First-principles data

zircon-type ZrSiO4, substitutional aluminum impurity at the silicon site paired with a vacant oxygen site, charge +2, spin 1/2, about C1 symmetry, nucleus: Si with 4 O at 1.61 to 1.68 Å, 3.31 Å from the atom with the most spin / HSE (remark: the isotropic part lacks core polarization) / smallest-magnitude principal value of the ²⁹Si hyperfine tensor 0.37 MHz / intermediate-magnitude principal value of the ²⁹Si hyperfine tensor 1.54 MHz / ²⁹Si HF tensor principal value Aii (largest in magnitude) 1.66 MHz
Ru(cyclo[CCHCHCHCH])Cp adsorbed on Al/Ru-terminated RuAl(110) / optB88-vdW//rev-vdW-DF2 (remark: the same calculation in rev-vdW-DF2 missed its lab check; an adsorbate's ring lies on the surface, and has nearly left its metal) / E_f [reference phases: Ru(s), CH4(g), H2(g)] 9.80 eV
monoclinic ZrO2 (space group P2_1/c), substitutional niobium impurity at the zirconium site paired with a substitutional silicon impurity at the zirconium site, charge 0, spin 1/2, about C1 symmetry, nucleus: Zr with 7 O at 2.03 to 2.36 Å, 3.5 Å from the atom with the most spin / PBEsol on HSE06 geometries (remark: hardly checked against measurements for such a metal; the isotropic part lacks core polarization) / axial hyperfine parameter b of ⁹¹Zr (defined by A∥ = a + 2b) -0.60 MHz
free pair of neutral iron and xenon atoms, energies in the center-of-mass system, collision at zero impact parameter, lowest state found / scalar-relativistic CCSD(T) (remark: not checked against measurements) / distance of closest approach at 10 eV 1.717 Å / distance of closest approach at 30 eV 1.420 Å / distance of closest approach at 300 eV 0.873 Å / distance of closest approach at 1000 eV 0.624 Å